DFT results

* In2GaAsSb2 (Imm2): PET-MAD-S 1.6 (machine-learned potential) volume 24.8 Å³ per atom
* Y3LuO6 (R3): PBEsol volume 14.1 Å³ per atom